Cu₃Co [C2/c, no. 15] by MACE-MPA-0 (machine-learned potential) -> bulk modulus 140 GPa
beta-Ge₃N₄ (0001) surface [P6₃/m, no. 176], slab thickness = 7.7 Å by HSE06@PBE -> valence band maximum below the vacuum level 6.80 eV